hybrid DFT (HSE06) predicts that monoclinic (P21/c) Hf0.5Zr0.5O2 with Ca on 3.12% of the cation sites and compensating vacancies on 1.56% of the O sites (stress-free, one quasi-random Zr16Hf15CaO63 cell) (remark: not checked against measurements) has an ε$_{∞}$ (mean) of 4.33. r2SCAN+rVV10 predicts that Hf$_{0.5}$Zr$_{0.5}$O$_{2}$ in the tetragonal P42/nmc structure with Tm replacing 18.8% of the cations, charge-balanced by vacancies on 4.69% of the O sites (zero pressure, one Hf$_{13}$Zr$_{13}$Tm$_{6}$O$_{61}$ SQS) (remark: not checked against measurements; nearer to cubic than to tetragonal) has an ε$_{∞}$ (mean) of 4.75. DFT (r2SCAN) predicts that yttrium and germanium co-doped monoclinic ZrO$_{2}$ (P21/c) on 12.5% and 6.25% of cation sites respectively, with 3.12% of O sites vacant for charge compensation (zero pressure, one Zr$_{26}$Y$_{4}$Ge$_{2}$O$_{62}$ SQS) (remark: not checked against measurements) has an ε$_{∞}$ (mean) of 4.62. DFT (LDA) predicts that monoclinic P21/c ZrO$_{2}$ co-doped with Sr (6.25%) and Mo (6.25%) on the cation sublattice (zero pressure, one Zr$_{28}$Sr$_{2}$Mo$_{2}$O$_{64}$ SQS) (remark: not checked against measurements) has an ε$_{∞}$ (mean) of 5.54. DFT (r2SCAN) predicts that the polar Pca2₁ phase of Hf$_{0.5}$Zr$_{0.5}$O$_{2}$ with 6.25 cat.% Gd and F on 3.12% of anion sites (zero pressure, one Hf$_{15}$Zr$_{15}$Gd$_{2}$O$_{62}$F$_{2}$ SQS) (remark: not checked against measurements) has an ε$_{∞}$ (mean) of 4.77. DFT (LDA) gives Hf$_{0.5}$Zr$_{0.5}$O$_{2}$ in the tetragonal P42/nmc structure with Al replacing 6.25% of the cations, charge-balanced by vacancies on 1.56% of the O sites (zero pressure, one Hf$_{15}$Zr$_{15}$Al$_{2}$O$_{63}$ SQS) (remark: not checked against measurements; the cell is held, and may deform if free) an ε$_{∞}$ (mean) of 5.27. DFT-PBEsol gives tetragonal (P42/nmc) ZrO2 with B on 6.25% of the cation sites and compensating vacancies on 1.56% of the O sites (stress-free, one quasi-random Zr30B2O63 cell) (remark: not checked against measurements; the tetragonal cell is distorted, and is tetragonal only on average) an ε$_{∞}$ (mean) of 5.36. DFT (r2SCAN) predicts that ZrO$_{2}$ in the tetragonal P42/nmc structure with Sr replacing 6.25% of the cations, charge-balanced by vacancies on 3.12% of the O sites (zero pressure, one Zr$_{30}$Sr$_{2}$O$_{62}$ SQS) (remark: not checked against measurements) has an ε$_{∞}$ (mean) of 4.96. DFT (LDA) gives polar orthorhombic (Pca21) HfO2 with Bi on 6.25% of the cation sites and compensating vacancies on 1.56% of the O sites (stress-free, one quasi-random Hf30Bi2O63 cell) (remark: not checked against measurements) an ε$_{∞}$ (mean) of 5.29. DFT-PBEsol gives tetragonal (P42/nmc) ZrO2 (clamped to the polar phase's (001) plane at +1% biaxial strain, in its own lowest orientation) (remark: not checked against measurements) an ε$_{∞}$ (mean) of 5.52. hybrid DFT (HSE06) predicts that monoclinic P21/c Hf$_{0.5}$Zr$_{0.5}$O$_{2}$ co-doped with Lu (12.5%) and Ta (12.5%) on the cation sublattice (zero pressure, one Hf$_{12}$Zr$_{12}$Lu$_{4}$Ta$_{4}$O$_{64}$ SQS) (remark: not checked against measurements) has an ε$_{∞}$ (mean) of 4.40. DFT (r2SCAN) predicts that monoclinic P21/c ZrO$_{2}$ co-doped with Al (12.5%) and Nb (12.5%) on the cation sublattice (zero pressure, one Zr$_{24}$Al$_{4}$Nb$_{4}$O$_{64}$ SQS) (remark: not checked against measurements) has an ε$_{∞}$ (mean) of 4.86. r2SCAN+rVV10 gives Hf$_{0.5}$Zr$_{0.5}$O$_{2}$ in the tetragonal P42/nmc structure with Be replacing 3.12% of the cations, charge-balanced by vacancies on 1.56% of the O sites (+2% biaxial strain relative to the polar phase's (001) plane, lowest-energy orientation for this phase, one Zr$_{16}$Hf$_{15}$BeO$_{63}$ SQS cell) (remark: not checked against measurements; the tetragonal cell is distorted, and is tetragonal only on average) an ε$_{∞}$ (mean) of 4.75. r2SCAN+rVV10 gives Ti-doped tetragonal Hf$_{0.5}$Zr$_{0.5}$O$_{2}$ (P42/nmc) with 6.25% of the cation sites substituted (0% biaxial strain relative to the polar phase's (111) plane, lowest-energy orientation for this phase, one Hf$_{15}$Zr$_{15}$Ti$_{2}$O$_{64}$ SQS cell) (remark: not checked against measurements; the tetragonal cell is distorted, and is tetragonal only on average) an ε$_{∞}$ (mean) of 4.97. DFT (LDA) predicts that polar orthorhombic (Pca21) Hf0.5Zr0.5O2 with S on 3.12% of the anion sites (zero pressure, one Hf$_{16}$Zr$_{16}$O$_{62}$S$_{2}$ SQS) (remark: not checked against measurements) has an ε$_{∞}$ (mean) of 5.59. hybrid DFT (HSE06) predicts that monoclinic P21/c HfO$_{2}$ doped with 6.25% Sn on the cation sites (zero pressure, one Hf$_{30}$Sn$_{2}$O$_{64}$ SQS) (remark: not checked against measurements) has an ε$_{∞}$ (mean) of 4.26. r2SCAN+rVV10 gives monoclinic P21/c ZrO$_{2}$ doped with 9.38% Ce on the cation sites (zero pressure, one Zr$_{29}$Ce$_{3}$O$_{64}$ SQS) (remark: not checked against measurements) an ε$_{∞}$ (mean) of 5.06. DFT-PBEsol predicts that yttrium and titanium co-doped monoclinic ZrO$_{2}$ (P21/c) on 12.5% and 6.25% of cation sites respectively, with 3.12% of O sites vacant for charge compensation (zero pressure, one Zr$_{26}$Y$_{4}$Ti$_{2}$O$_{62}$ SQS) (remark: not checked against measurements) has an ε$_{∞}$ (mean) of 5.18. DFT (LDA) gives the polar Pca2₁ phase of HfO$_{2}$ with 3.12 cat.% Sc and F on 1.56% of anion sites (zero pressure, one Hf$_{31}$ScO$_{63}$F SQS) (remark: not checked against measurements) an ε$_{∞}$ (mean) of 5.12. DFT (r2SCAN) gives Mo:HfO$_{2}$, monoclinic P21/c, with Mo on 12.5% and compensating vacancies on 6.25% of the cation sites (zero pressure, one Hf$_{26}$Mo$_{4}$O$_{64}$ SQS) (remark: not checked against measurements) an ε$_{∞}$ (mean) of 4.80. r2SCAN+rVV10 gives ZrO$_{2}$ in the tetragonal P42/nmc structure with Y replacing 6.25% of the cations, charge-balanced by vacancies on 1.56% of the O sites (0% biaxial strain relative to the polar phase's (111) plane, lowest-energy orientation for this phase, one Zr$_{30}$Y$_{2}$O$_{63}$ SQS cell) (remark: not checked against measurements) an ε$_{∞}$ (mean) of 5.02. hybrid DFT (HSE06) predicts that N-doped m-ZrO$_{2}$ (P21/c), 6.25% of anion sites substituted, with 3.12% compensating O vacancies (unstrained Zr$_{32}$O$_{58}$N$_{4}$ supercell) (remark: not checked against measurements) has an ε$_{∞}$ (mean) of 4.65. r2SCAN+rVV10 gives Pca21-phase Hf$_{0.5}$Zr$_{0.5}$O$_{2}$ doped with 6.25% Al and 6.25% Gd (cation-site basis) and containing 3.12% compensating O vacancies (O-site basis) (zero pressure, one Hf$_{14}$Zr$_{14}$Al$_{2}$Gd$_{2}$O$_{62}$ SQS) (remark: not checked against measurements) an ε$_{∞}$ (mean) of 4.74. hybrid DFT (HSE06) gives P:Hf$_{0.5}$Zr$_{0.5}$O$_{2}$, monoclinic P21/c, with P on 12.5% and compensating vacancies on 3.12% of the cation sites (zero pressure, one Zr$_{14}$Hf$_{13}$P$_{4}$O$_{64}$ SQS) (remark: not checked against measurements) an ε$_{∞}$ (mean) of 4.15. hybrid DFT (HSE06) predicts that monoclinic P21/c ZrO$_{2}$ co-doped with Ba (6.25%) and Mo (6.25%) on the cation sublattice (zero pressure, one Zr$_{28}$Ba$_{2}$Mo$_{2}$O$_{64}$ SQS) (remark: not checked against measurements; the monoclinic phase is strongly distorted) has an ε$_{∞}$ (mean) of 4.54. r2SCAN+rVV10 gives vacancy-compensated Cr-doped Pca2₁ HfO$_{2}$, Cr on 12.5% of cation sites and vacancies on 3.12% of O sites (zero pressure, one Hf$_{28}$Cr$_{4}$O$_{62}$ SQS) (remark: not checked against measurements) an ε$_{∞}$ (mean) of 4.82. DFT (r2SCAN) gives monoclinic (P21/c) HfO2 with Gd on 6.25% of the cation sites, Si on 3.12% of the cation sites and compensating vacancies on 1.56% of the O sites (stress-free, one quasi-random Hf29Gd2SiO63 cell) (remark: not checked against measurements) an ε$_{∞}$ (mean) of 4.44. hybrid DFT (HSE06) gives Hf$_{0.5}$Zr$_{0.5}$O$_{2}$ in the tetragonal P42/nmc structure with B replacing 6.25% of the cations, charge-balanced by vacancies on 1.56% of the O sites (zero pressure, one Hf$_{15}$Zr$_{15}$B$_{2}$O$_{63}$ SQS) (remark: not checked against measurements; the tetragonal cell is distorted, and is tetragonal only on average) an ε$_{∞}$ (mean) of 4.44. DFT (LDA) gives tetragonal (P42/nmc) Hf0.5Zr0.5O2 with Lu on 18.8% of the cation sites and compensating vacancies on 4.69% of the O sites (stress-free, one quasi-random Hf13Zr13Lu6O61 cell) (remark: not checked against measurements; nearer to cubic than to tetragonal) an ε$_{∞}$ (mean) of 5.18. DFT (r2SCAN) predicts that monoclinic P21/c ZrO$_{2}$ co-doped with Si (6.25%) and Ti (6.25%) on the cation sublattice (zero pressure, one Zr$_{28}$Si$_{2}$Ti$_{2}$O$_{64}$ SQS) (remark: not checked against measurements; the monoclinic phase is strongly distorted) has an ε$_{∞}$ (mean) of 4.84. r2SCAN+rVV10 gives vacancy-compensated Er-doped Pca2₁ HfO$_{2}$, Er on 18.8% of cation sites and vacancies on 4.69% of O sites (zero pressure, one Hf$_{26}$Er$_{6}$O$_{61}$ SQS) (remark: not checked against measurements; the polar phase is strongly distorted) an ε$_{∞}$ (mean) of 4.56. DFT-PBEsol predicts that vacancy-compensated Pr-doped Pca2₁ HfO$_{2}$, Pr on 12.5% of cation sites and vacancies on 3.12% of O sites (zero pressure, one Hf$_{28}$Pr$_{4}$O$_{62}$ SQS) (remark: not checked against measurements; the polar phase is strongly distorted) has an ε$_{∞}$ (mean) of 5.04.